compound & space group & theory & calculated E_g [eV] \\
\hline
PdCu₅ & P6̄2m, hexagonal & r²SCAN & 0.00 \\
Nb₂CSe₂ & R3̄m, rhombohedral & vdW-DF2 & 0.00 \\